First-principles data

HSE06 run on 4H-SiC [No. 186], defect pair of vanadium on the Si site and a missing C atom, C at the h site, Si at the k site, total moment 0 μB for q = -1 and 1 μB for q = -2, metastable geometry for q = -1 (remark: may be a broken-symmetry spin state; a lower electronic state was found; such values missed their lab check) finished: spectral width of the emission at T = 0 K (e⁻ capture, initial q = -1) = 0.38 eV, emission linewidth at 0 K for hole capture by the -2 charge state = 0.37 eV
HISS run on monoclinic HfO2 [No. 14], La-Cu pair (La(Hf)–Cu(i)), total magnetic moment 0 μB for q = +2 and 1 μB for q = +1, metastable configuration at q = +1 (remark: such values missed their lab check) finished: spectral width of the emission at T = 0 K (e⁻ capture, initial q = +2) = 0.61 eV